First-principles data

| formula | space group | case | functional | nearest-neighbour Pb–P distance, charge state +1 [Å] | Pb off-site displacement, q = +1 [Å] | nearest-neighbour Pb–P distance, charge state -1 [Å] | Pb off-site displacement, q = -1 [Å] |
|---|---|---|---|---|---|---|---|
| Ga3AlP4 | #215 | Pb(Al), atomically ordered alloy | DD-RSH-CAM | 2.54 | 0.00 | 2.69 | 0.33 |